## WSi2 in I4/mmm, Ga migration by the vacancy mechanism, on Si's site, paired with a vacancy of Si
DFT-r2SCAN results
remark: this method missed its lab check; may not be converged with the cell's size
extrinsic diffusion activation energy (fixed vacancy concentration): 0.88 eV

## TiRu in No. 221, Mn diffusing by the vacancy mechanism, substituting for Ti, as a complex with a vacant Ti site
DFT-r2SCAN results
remark: this method missed its lab check; may not be converged with the cell's size; an upper bound; a lower path may be missing
extrinsic diffusion activation energy (fixed vacancy concentration): 2.85 eV

## OsAl in Pm-3m, Ni migration by the vacancy mechanism, on Al's site, paired with a vacancy of Al
DFT-r2SCAN results
remark: this method missed its lab check; an upper bound
extrinsic diffusion activation energy (fixed vacancy concentration): 3.93 eV

## ruthenium aluminide in No. 221, W diffusing by the vacancy mechanism, starting from W_Ru + V_Ru, lowest-energy pair with W moved to the Al site
optB86b-vdW on r2SCAN geometries results
remark: the same calculation in r2SCAN missed its lab check; an upper bound
extrinsic diffusion activation energy (fixed vacancy concentration): 1.91 eV

## niobium disilicide in No. 180, Cr diffusing by the vacancy mechanism, substituting for Nb, as a complex with a vacant Nb site
PBEsol on r2SCAN geometries results
remark: the same calculation in r2SCAN missed its lab check; an upper bound
extrinsic diffusion activation energy (fixed vacancy concentration): 4.73 eV

## rhodium aluminide in No. 221, Ru diffusing by the vacancy mechanism, starting from Ru_Al + V_Al, lowest-energy pair with Ru moved to the Rh site
RPBE on r2SCAN geometries results
remark: the same calculation in r2SCAN missed its lab check; an upper bound
extrinsic diffusion activation energy (fixed vacancy concentration): 1.86 eV

## titanium silicon carbide in No. 194, Mo diffusing by the vacancy mechanism, substituting for Si, as a complex with a vacant Si site
RPBE on r2SCAN geometries results
remark: the same calculation in r2SCAN missed its lab check
extrinsic diffusion activation energy (fixed vacancy concentration): 0.95 eV

## hafnium nitride in No. 225, Sb diffusing by the vacancy mechanism, substituting for Hf, as a complex with a vacant Hf site
optB86b-vdW on r2SCAN geometries results
remark: the same calculation in r2SCAN missed its lab check
extrinsic diffusion activation energy (fixed vacancy concentration): 4.30 eV